Computed values

According to BLYP, Cr2SiO4 (Fddd) has a spin moment at the Cr site of 2.60 μB.